Simulation summary

| formula | symmetry | case | functional | c-axis resistivity scaling figure of merit (ρ0λ) [10⁻¹⁶ Ω m²] |
|---|---|---|---|---|
| tetragonal Ta5W | P4/mmm | - | PBEsol | 8.322 |
| tetragonal MoCuZn | P4mm | keeping the MoIrZn lattice | PBEsol | 15.23 |
| SrCuGa | P4/nmm | on the lattice of SrRhGa | r2SCAN | 38.99 |
| SrMg2Lu | P4/mmm | - | r2SCAN | 23.16 |
| AlTiTa | P4/nmm | on the lattice of MgTiTa | r2SCAN | 31.03 |
| SnGePAs | R3m | - | PBEsol | 44.62 |
| hexagonal TiN | P-62m | - | PBEsol | 5.031 |
| rhombohedral MgTi2C | R-3m | - | PBEsol | 29.29 |
| tetragonal BaAuAl2Ge | I4mm | - | r2SCAN | 76.73 |
| rhombohedral V2AlC | R-3m | - | r2SCAN | 10.45 |
| tetragonal HfTiNbN3 | I4mm | - | r2SCAN | 86.15 |
| trigonal ZnLaNi2As2 | P-3m1 | - | r2SCAN | 16.80 |
| hexagonal Ni3In2Sb | P6/mmm | - | r2SCAN | 7.700 |
| tetragonal Ag2LaSi2 | P4/mmm | - | PBEsol | 9.659 |
| tetragonal CoInSn4 | P4/mmm | - | r2SCAN | 13.76 |
| hexagonal SrPtGa | P63/mmc | - | PBEsol | 17.35 |
| tetragonal Ti5Cu | P4/mmm | - | r2SCAN | 14.87 |
| trigonal AuCuAg | P3m1 | - | r2SCAN | 9.397 |
| tetragonal Ti2Mo2GeSi | P4mm | - | PBEsol | 18.98 |
| tetragonal ZrNb2Mo3 | P4/mmm | keeping the TiNb2Mo3 lattice | r2SCAN | 7.010 |
| AgTi | P-6m2 | - | r2SCAN | 44.15 |
| tetragonal LaPt2Al2 | P4/mmm | - | r2SCAN | 23.11 |
| AgCu2Sn2 | P-6m2 | on the lattice of PdCu2Sn2 | r2SCAN | 11.97 |
| tetragonal Ir5Pt | P4/mmm | - | r2SCAN | 5.766 |